Simulation summary

## freestanding ZrO2 membrane with (001) faces and 6 cation layers, derived from the monoclinic P21/c polymorph, 2×1 cell, bare, 1 Ta on Zr sites and 1 N on O sites per 54 Å² cell, dopants in the middle layers
one-shot HSE06 on r²SCAN+rVV10 orbitals and geometries results
remark: not checked against measurements
solution energy, taking up monoclinic TaON and giving off monoclinic ZrO2: 0.575 eV per Ta